spin-polarized r2SCAN+rVV10 on geometries relaxed without spin predicts that ferroelectric orthorhombic (Pca2_1) ZrO2(001) sandwiched between CoAl(110) electrodes under short-circuit conditions (8 cation planes thick, CsCl-type CoAl strained to fit the film, abrupt single-domain model, polarization counted from cubic fluorite, polarized from bottom to top, with one O moved from the film's outermost layer into the electrode at the top interface, one per 80 Å², neutral cell) (remark: the same calculation in r2SCAN+rVV10 missed its lab check; the electrode is strained by up to 6.5%) has an energy to transfer that O atom into the electrode of 2.65 eV.